In3Ga2AlP6 (P3m1) was studied in PET-OMat-S (machine-learned potential), where its isotropic shear modulus μ (Hill approximation) equals 37.38 GPa, its polycrystalline Young's modulus (Hill) equals 94.48 GPa, its single-crystal elastic constant C11 equals 118.0 GPa, its single-crystal elastic constant C12 equals 45.09 GPa, its single-crystal elastic constant C13 equals 32.78 GPa and its single-crystal elastic constant C33 equals 143.2 GPa.
Within SCAN, PtNiSi2 (Pmc21) (under uniaxial strain of +1.2% in the [010] direction) is found to have a computed band gap E_g of 0.00 eV.